PBEsol against the same mixture predicts that V4C2N (C2) (compare: mixture) has an energy in PBEsol above the mixture of its competing phases of 30 meV per atom.
GGA-PBE gives a (001)-oriented surface of KRh2P2 (I4/mmm) a surface energy of 0.31 J/m2.